First-principles data

At the LC-ωPBE-D3(BJ)/SMD//B3LYP-D4 level, the aqueous cleavage of the Sc-O bond of Sc(OH)2(H2O)-OSc(OH)2(H2O) (a cluster model of Sc2O3) by H2O2 (keeping its O-O bond) (3 further explicit waters, etchant at 1 mol/L, a path on which the metal first binds the new group) (remark: this method missed its lab check; includes the metal's uptake of water; the metal may hold too few waters; forms with a further bridge, which can be much lower, were left out) shows a product-complex free energy at 25 °C, referenced to the free reactants of -40.6 kJ/mol.
According to optB88-vdW on rev-vdW-DF2 geometries, an ordered monolayer of the phosphonic acid C4H11O3P (R-PO(OH)2 → RPO3* + H2, R = butyl) on bare TiN(100) (3.2 molecules per nm², 2 per cell) (remark: not checked against measurements; noisy by about 0.05 eV) has a work function of the bare surface of 3.19 eV.
According to r2SCAN on HSE06 geometries, a vacancy of O next to a vacancy of O in alpha-quartz SiO2 (space group P3221) (charge -1, spin 1/2, about C2 symmetry, nucleus: O with 2 Si at 1.60 to 1.68 Å, 3.83 Å from the atom with the most spin, mean of 2 alike) has a ¹⁷O quadrupole coupling constant of -4.67 MHz and a site spin magnetisation (Voronoi-cell integration) of 0.051 electrons.
According to scalar-relativistic r2SCAN, an isolated pair of neutral Ar and Rh atoms (lowest electronic state found, spin-unrestricted) has a net number of unpaired spins at a separation of 0.6 Å of 1, a net number of unpaired spins at a separation of 0.7 Å of 1, a net number of unpaired spins at a separation of 0.8 Å of 1, a net number of unpaired spins at a separation of 0.9 Å of 1, a net number of unpaired spins at a separation of 1 Å of 1 and a net number of unpaired spins at a separation of 1.1 Å of 1.
According to rev-vdW-DF2//r2SCAN+rVV10, the reaction aniline → C6H6N* + H* (by C-H scission) on clean (110)-oriented NiAl surface (lateral cell area: 0.92 nm²) (remark: r2SCAN+rVV10 missed its lab check on barriers) has a barrier height measured from the adsorbed state of 1.24 eV and a TS energy relative to separated reactants of 0.26 eV.
At the HSE06-D3(BJ)//r2SCAN+rVV10 level, the reaction CBr4(g) → CBr3* + Br* (dissociative adsorption; CBr3 goes to the P atom and Br to the In atom) at two top atoms that surface each other across a trough (bare In and bare P) on clean InP(110) (1.47 nm² cell) (remark: not checked against measurements; other bonds change too) shows a product energy referenced to the separated reactants of -2.23 eV.
According to rev-vdW-DF2, *Nb(CH$_{3}$)Cl → *NbCl + *CH$_{3}$ on the Si-terminated (10$\bar{1}$2) facet of NbSi$_{2}$ has a niobium-carbon distance in the activated complex (bond being broken) of 3.50 Å, a modulus of the imaginary harmonic frequency of the transition structure on a rigid slab of 112 cm-1, a transition-state net Bader charge of the adsorbate of 0.10 e and a zero-point energy contribution to the forward activation barrier of -0.02 eV.
At the rev-vdW-DF2 level, SiF$_{4}$ adsorbed on Si-terminated t-MoSi$_{2}$(112) (remark: this method missed its lab check on binding energies) shows a harmonic free energy of adsorption at 10 Pa and 200 °C of 0.86 eV, a harmonic free energy of adsorption at 10 Pa and 300 °C of 1.07 eV and a harmonic free energy of adsorption at 10 Pa and 400 °C of 1.27 eV.
At the B2GP-PLYP-D3(BJ)//ωB97X-D3(BJ) level, the gas-phase EI fragmentation VF$_{4}$ + e⁻ → [VF$_{3}$]⁺ + F + 2e⁻ (remark: not checked against measurements; a structure keeps a stray imaginary mode) shows a thermochemical onset at 0 K of 14.66 eV.
At the r2SCAN level, polar orthorhombic (Pca21) HfO2 with Ca on 3.12% of the cation sites and compensating vacancies on 1.56% of the O sites ((111) film at -2% biaxial strain, one quasi-random Hf31CaO63 cell, single domain, axis 1 the long one and 3 along the polarization as counted from fluorite) (remark: not checked against measurements) shows an effective piezoelectric coefficient d$_{33}$,f of a clamped film along the film normal of -3.34 pm/V.
At the r2SCAN level, an In atom (bonded to 5 O; to 6 O without the defect; 2.56 Å from the defect) at an O vacancy holding one H (charge -1; as H on metal; the missing O was bonded to 3 In and 1 Ga; nearest metals In at 2.1 Å, In at 2.3 Å, Ga at 2.4 Å, In at 2.6 Å and Ga at 3.7 Å) in InGaZnO$_{4}$ (amorphous) (remark: such values missed their lab check, which had only other elements; a learned potential made the glass; metals trap two of the electrons, and in HSE06 such forms are almost never as stable as charge +1) shows a quadrupole coupling constant C_Q of ¹¹⁵In of -291 MHz and a quadrupolar asymmetry parameter η$_{Q}$ of 0.60.
At the rev-vdW-DF2 level, the band of the antisymmetric Si-C stretch of CH3 bonded to Si (mixed with the rock of CH3 bonded to Si; one mode per cell) at the reacting site after the step O-H* + SiMe3(NMe2) → O-SiMe3* + HNMe2 on hydroxylated m-HfO$_{2}$(001) (7.6 μ-OH per nm²) (lateral cell size 1.1 nm²) (remark: such values missed their lab check in r2SCAN+rVV10; the product may have lower forms) shows a vibrational frequency in the harmonic approximation of 668 cm-1.
At the r2SCAN+rVV10//rev-vdW-DF2 level, CH2CC adsorbed on Cu(111) (remark: the same calculation in rev-vdW-DF2 missed its lab check) shows a ΔE$_{form}$ (ref. CH$_{4}$(g) and H$_{2}$(g)) of 5.15 eV.
According to HSE06-D3//r2SCAN+rVV10, SiCl$_{2}$ on clean Si(100)-p(2×2) with buckled dimers (associative (non-dissociative) adsorption at 0.85 nm⁻²) (remark: the same calculation in r2SCAN+rVV10 missed its lab check; at best metastable, as a reacted form is lower in r2SCAN+rVV10) has an adsorption energy (negative if bound) of -2.69 eV.
According to ωB97M-V/SMD//B3LYP-D4 with no outer waters and a literature proton hydration energy, [Ni(C$_{6}$H$_{5}$O$_{7}$)(H$_{2}$O)$_{3}$]⁻ = [Ni(C$_{6}$H$_{5}$O$_{7}$)(OH)(H$_{2}$O)$_{2}$]²⁻ + H⁺ (aqueous) (ligand, in any protonation state: citrate) (remark: this method missed its lab check; the method's mean absolute error on like measurements is 4.1 log units) has a −log K$_{a}$ at 25 °C of 13.3 and a standard Gibbs energy of reaction (Δ$_{r}$G°) at 25 °C of 75.9 kJ/mol.
According to scalar-relativistic CCSD(T), the K–Br pair (neutral atoms, isolated) (lowest-energy spin-unrestricted solution found) (remark: unlike r2SCAN's) has a net number of unpaired spins at a separation of 1.1 Å of 0.00.
According to r2SCAN-D4/SMD//B3LYP-D4 with no outer waters, the aqueous conversion of [Cu(C6H12NO4)(H2O)] (roughly tetrahedral, singlet, ligand bound by 1 alcohol OH, 1 amine N and 1 carboxyl O, protonated at alcohol O and coordinated alcohol O) to [Cu(C6H12NO4)(H2O)2] (tetrahedral, singlet, ligand bound by 1 amine N and 1 carboxyl O, protonated at alcohol O ×2) (balanced by liquid water; ligand, in any protonation state: bicinate) (remark: not checked against measurements) has a standard Gibbs energy change (ΔG°, 25 °C) of 23.7 kJ/mol.
At the RPBE//rev-vdW-DF2 level, surface-bound C$_{2}$H$_{5}$ on silicon-terminated NiSi$_{2}$(111) (remark: the same calculation in rev-vdW-DF2 missed its lab check) shows a ΔE$_{form}$ (ref. CH$_{4}$(g) and H$_{2}$(g)) of 0.99 eV.
According to r2SCAN+rVV10//rev-vdW-DF2, cleavage of NH$_{2}$* into NH* and H* on Ir(111) with 5.8 NH per nm² preadsorbed (simulation cell of 1.03 nm² in the surface plane) (remark: not checked against measurements) has a reaction energy E$_{rxn}$, non-interacting separate adsorbates of -0.08 eV.
At the ωB97M-V//ωB97X-D3(BJ) level, the gas-phase EI fragmentation pathway MoClBr + e⁻ → MoCl + Br⁺ + 2e⁻ (remark: not checked against measurements) shows a thermochemical onset at 0 K of 14.97 eV.
At the harmonic transition-state theory on RPBE//rev-vdW-DF2 level, the surface reaction N(CH$_{3}$)$_{2}$(ads) + NH$_{3}$(ads) → HN(CH$_{3}$)$_{2}$(ads) + NH$_{2}$(ads) on Mo(111) shows a lg(k$_{f}$/s⁻¹) at 200 °C, site-normalised, unit coverages of 7.9, a lg(k$_{f}$/s⁻¹) at 300 °C, site-normalised, unit coverages of 8.7, a lg(k$_{f}$/s⁻¹) at 400 °C, site-normalised, unit coverages of 9.2 and a log10 of the reverse rate constant in s⁻¹ at 300 °C, per site at unit coverages of 6.8.
According to ωB97M-V//ωB97X-D3(BJ), the gas-phase EI fragmentation SiH$_{2}$BrI + e⁻ → [SiH$_{2}$I]⁺ + Br + 2e⁻ (remark: not checked against measurements) has a thermochemical onset at 0 K of 11.41 eV.
At the ωB97M-V//ωB97X-D3(BJ) level, the gas-phase dissociation Zr(SiCl3)Cl3⁻ → Zr(SiCl3)Cl2⁻ (rearranged) + Cl (remark: not checked against measurements) shows a D(0 K) of 3.32 eV.
At the r2SCAN on r2SCAN+rVV10 geometries level, a C atom (in C3H7Si; bonded to 3 H and C) of reacted Si(nPr)Cl3 (split into C3H7Si (on W) and 3 × Cl (on W)) on uncovered (110) face of tungsten (surface coverage 0.88 nm⁻²) (remark: other products may be lower) shows a ground-state QTAIM charge of C of 0.00 e.
At the ωB97M-V//ωB97X-D3(BJ) level, the reaction TaClBr$_{4}$(g) + e⁻ → TaClBr$_{3}$⁻(g) + Br(g) (remark: not checked against measurements; far from the other functionals) shows a thermochemical onset at 0 K of 0.50 eV.
At the PBEsol level, a Si-on-Co antisite ($\mathrm{Si_{Co}}$) in fluorite-type CoSi$_{2}$ (remark: not checked against measurements) shows a formation energy relative to the unstrained crystal at -1.5% hydrostatic volume strain of 140 meV, a formation energy relative to the unstrained crystal at +1.5% hydrostatic volume strain of -138 meV, a ΔE$_{f}$ at -2% biaxial strain in the (001) plane of 156 meV, a ΔE$_{f}$ at +2% biaxial strain in the (001) plane of -148 meV, a formation energy relative to the unstrained crystal at -1% strain under [100] uniaxial stress of 22 meV and a formation energy relative to the unstrained crystal at +1% strain under [100] uniaxial stress of -22 meV.
At the r2SCAN level, a Si_3≡Si• centre near the interface of SiO$_{2}$ on Si$_{0.75}$Ge$_{0.25}$(001) strained to Si (0.8 Å into the Si0.75Ge0.25 from interface 2, total charge 0, reaction: Si-H + H2O → Si-OH + H2) (remark: one path at one site in one model; not checked against measurements) shows a ΔE$_{IS}$ relative to a lone neutral passivated DB and H$_{2}$O gas of 0.24 eV, an E(TS) w.r.t. isolated passivated site (q = 0) + gas-phase H$_{2}$O of 1.46 eV and an energy of the reaction end point, taking the isolated charge-neutral passivated site plus H$_{2}$O(g) as zero of 0.04 eV.
At the r2SCAN-D4//ωB97X-D3(BJ) level, the gas-phase ion-pair formation e⁻ + GaMe3(OH2) → GaMe3⁻ + H2O⁺ + e⁻ (remark: not checked against measurements) shows a thermochemical onset at 0 K of 12.82 eV.
According to r2SCAN+rVV10, Be and Zr co-doped wurtzite GaN (16.7% and 16.7% of cation sites, respectively) (unstressed, disorder represented by a single Ga$_{32}$Be$_{8}$Zr$_{8}$N$_{48}$ quasirandom cell) has a density ρ of 5.665 g/cm3, an effective polar phonon wavenumber perpendicular to c of 524 cm-1 and an effective polar phonon frequency along c of 417 cm-1.
According to r2SCAN on r2SCAN+rVV10 geometries, an N atom (in C9H24HfN3; bonded to 2 C and Hf) of the adsorbed product of the step O-H* + Hf(NEtMe)4 → O-Hf(NEtMe)3* + HNEtMe on surface-hydroxylated m-ZrO$_{2}$($\bar{1}$11) (4.5 OH_br/nm²) (surface coverage 0.75 nm⁻²) (remark: the product may have lower forms) has a ground-state QTAIM charge of N of -1.30 e, a final-state partial charge on N from Bader analysis, including the charge of the core hole of -1.21 e and a Bader electron gain ΔN of the adsorbate in response to core ionization (overestimates the transferred charge) of 0.20.
At the PBE0-D3(BJ)/SMD//B3LYP-D4 level, the Si-O bond-breaking step in wet etching of Zr silicate by aqueous HF (cluster model Si(OH)$_{3}$-OZr(OH)$_{3}$) (extra explicit waters: 3, etchant: 1 M, mechanism: associative) (remark: this method missed its lab check; includes the metal's uptake of water; the metal may hold too few waters; forms with a further bridge, which can be much lower, were left out) shows a ΔG(separated reactants → reactant complex) at 25 °C of -41.9 kJ/mol, a ΔG$_{TS1}$ referenced to the separate reactants (Si–F bond making and H transfer, T = 25 °C) of 27.9 kJ/mol, a G$_{rel}$ of the intermediate (adduct, 25 °C, separated reactants as reference) of -13.4 kJ/mol, a G$_{rel}$(TS2) at 25 °C (Si–O bond rupture, isolated reactants = 0) of 8.3 kJ/mol and a product-complex free energy at 25 °C, referenced to the free reactants of -18.3 kJ/mol.
At the r2SCAN+rVV10 level, Sn_W defect in a free-standing 2H-WS$_{2}$ monolayer (remark: such values missed their lab check) shows a (+1/0) donor level above the valence band of 0.15 eV, a (+1/0) donor level below the conduction band of 1.82 eV, a (+1/0) transition level referenced to vacuum of -5.80 eV, a (0/-1) acceptor level above the valence band of 1.08 eV, a (0/-1) acceptor level below the conduction band of 0.89 eV and a (0/-1) transition level referenced to vacuum of -4.87 eV.